Simulation summary

[r2SCAN+rVV10] HgKNaSe2 (P2/c, no. 13): theoretical least direct gap = 2.21 eV, theoretical band gap with spin-orbit coupling = 2.02 eV
[HSE06] C16H12CdO5 (P2/c, no. 13): theoretical least direct gap = 2.67 eV, theoretical band gap with spin-orbit coupling = 2.52 eV
[HSE06] C7H8O2S (P-1): theoretical least direct gap = 3.60 eV, theoretical band gap with spin-orbit coupling = 3.55 eV
[HSE06] AsBiCs2Li4 (Pmm2, no. 25): theoretical least direct gap = 0.93 eV, theoretical band gap with spin-orbit coupling = 0.75 eV, theoretical least direct gap with spin-orbit coupling = 0.75 eV
[HSE06] LiSrPuSe3 (P21/m): theoretical least direct gap = 1.66 eV
[HSE06] GeSr2Te4 (Ama2, no. 40): theoretical least direct gap = 1.18 eV, theoretical band gap with spin-orbit coupling = 1.00 eV, theoretical least direct gap with spin-orbit coupling = 1.15 eV
[HSE06] Br2Cl2Cs2Cu (Cmce, no. 64): theoretical least direct gap = 2.74 eV
[r2SCAN+rVV10] Cl8CsLaZn2 (R-3, no. 148): theoretical least direct gap = 4.01 eV
[HSE06] AlPtTcTi (F-43m, no. 216): theoretical least direct gap = 0.72 eV, theoretical band gap with spin-orbit coupling = 0.68 eV, theoretical least direct gap with spin-orbit coupling = 0.68 eV
[r2SCAN+rVV10] Br20GeRb8Zr6 (Fm-3m, no. 225): theoretical least direct gap = 0.59 eV
[HSE06] As2BaMg2 (I4/mmm, no. 139): theoretical least direct gap = 1.71 eV, theoretical band gap with spin-orbit coupling = 1.09 eV
[HSE06] CClPa (C2/m, no. 12): theoretical least direct gap = 0.79 eV
[HSE06] NaSrHfSbO6 (F-43m): theoretical least direct gap = 5.46 eV, theoretical band gap with spin-orbit coupling = 5.46 eV, theoretical least direct gap with spin-orbit coupling = 5.46 eV
[r2SCAN+rVV10] C19H14O2S3 (P-1, no. 2): theoretical least direct gap = 2.13 eV
[HSE06] Ag2RhV2S6 (P-1): theoretical least direct gap = 1.73 eV
[HSE06] As3Ba2Cd2 (C2/m, no. 12): theoretical least direct gap = 0.68 eV, theoretical band gap with spin-orbit coupling = 0.65 eV
[HSE06] C21H17AsO (P21, no. 4): theoretical least direct gap = 3.27 eV, theoretical band gap with spin-orbit coupling = 3.23 eV
[HSE06] ReCO4N3H6 (P-1): theoretical least direct gap = 5.05 eV, theoretical band gap with spin-orbit coupling = 5.01 eV, theoretical least direct gap with spin-orbit coupling = 5.03 eV
[HSE06] BrCl2Cs2ISn (I4mm, no. 107): theoretical least direct gap = 2.03 eV, theoretical band gap with spin-orbit coupling = 1.85 eV, theoretical least direct gap with spin-orbit coupling = 1.85 eV
[HSE06] Mg2NiO6Sb (P21/m, no. 11): theoretical least direct gap = 1.69 eV
[HSE06] C6H2N2S2 (P-1, no. 2): theoretical least direct gap = 2.96 eV, theoretical band gap with spin-orbit coupling = 2.90 eV
[GW (G₀W₀@r2SCAN)] Ca(OH)2 (P-3m1): theoretical least direct gap = 7.63 eV, quasiparticle weight at valence top = 0.79, quasiparticle weight at conduction bottom = 0.87
[HSE06] Na2LiIrBr6 (R3): theoretical least direct gap = 3.42 eV, theoretical band gap with spin-orbit coupling = 3.25 eV, theoretical least direct gap with spin-orbit coupling = 3.25 eV
[HSE06] CsNiPaSe3 (P21/m, no. 11): theoretical least direct gap = 1.25 eV
[HSE06] Ce2O12W3 (C2/c, no. 15): theoretical least direct gap = 3.07 eV
[HSE06] H2PRb (C2/c, no. 15): theoretical least direct gap = 2.96 eV, theoretical band gap with spin-orbit coupling = 2.95 eV
[r2SCAN] RbTl(CO3)2 (C2/c): theoretical least direct gap = 2.50 eV, theoretical band gap with spin-orbit coupling = 2.15 eV
[HSE06] Br7Fe3I (P1, no. 1): theoretical least direct gap = 1.77 eV, theoretical band gap with spin-orbit coupling = 1.71 eV
[HSE06] Sn2AsP (R3m): theoretical least direct gap = 1.63 eV, theoretical band gap with spin-orbit coupling = 0.96 eV, theoretical least direct gap with spin-orbit coupling = 1.58 eV
[HSE06] AlCl6In2Na (P-3m1, no. 164): theoretical least direct gap = 4.54 eV, theoretical band gap with spin-orbit coupling = 4.51 eV
[HSE06] Al2As4CaSr2 (C2/m, no. 12): theoretical least direct gap = 0.86 eV, theoretical band gap with spin-orbit coupling = 0.77 eV
[r2SCAN] LiSe2TlZn (C2/m, no. 12): theoretical least direct gap = 1.97 eV, theoretical band gap with spin-orbit coupling = 1.72 eV